DFT (PBE) gives the (001) surface plane of Ge (7.2 Å thick hydrogen-passivated film) a distance between the slab's top and bottom atomic planes, not counting H of 5.650 angstrom and a minimum pair distance r_min (H atoms omitted) of 2.471 angstrom.
DFT (r2SCAN) predicts that the (001) surface plane of rock salt SnSe (space group Fm-3m) (12.0 Å thick) has a surface energy per unit area of 0.10 J/m2.
DFT (PBEsol) predicts that the (110) surface of zinc-blende GaAs (space group F-43m) (4.1 Å film) has a calculated bandgap of 1.61 eV. Experimentally, bulk GaAs (zincblende, F-43m) has a band gap of 1.43 eV.
DFT (PBE) predicts that a neutral W monovacancy (VW) in CsNbWO6 (space group Imma) (36-atom cell, μi = μi(pure element)) (remark: doubtful: it includes the strain energy of another functional's geometry) has a formation enthalpy of 18.30 eV.
RPBE predicts that the (100) surface of HfO2 (space group Pca21) (10.4 Å film) has a valence band maximum below the vacuum level of 7.01 eV.
hybrid DFT (HSE06) gives Ag4GeCS6 (space group Cm) a calculated minimum direct energy gap of 1.437 eV.
DFT (PBEsol) predicts that the (100) surface plane of HfSnO4 (space group Cmmm) (16.9 Å thick) has a valence band maximum below the vacuum level of 7.39 eV.
DFT (r2SCAN) predicts that ordered Mg0.5Zn0.5Se (space group R-3m) has a cell parameter a of 3.819 angstrom, a unit-cell edge length c of 18.69 angstrom, a mass density of 5.227 g/cm3, a nearest-neighbor distance averaged over all atoms of 2.684 angstrom and a shortest interatomic distance of 2.669 angstrom.